Computed values

According to RPBE, Ti(0001)-supported Re6 cluster (putative global minimum, unreacted with the surface) (remark: the same calculation in r2SCAN+rVV10 missed its lab check; a larger cell may hold a lower, longer shape; the slab's magnetism may be an artefact) has a cluster binding energy per atom vs. separated adatoms on the surface (positive = bound) of 0.39 eV, a detachment energy of one atom to an isolated adatom of 0.53 eV, an E/atom above the bulk metal of 0.76 eV, a binding energy per atom relative to free atoms (positive = bound) of 6.28 eV, a fragmentation energy into adsorbed clusters of 4 and 2 atoms of 0.95 eV and a fragmentation energy into adsorbed clusters of 3 and 3 atoms of 1.19 eV.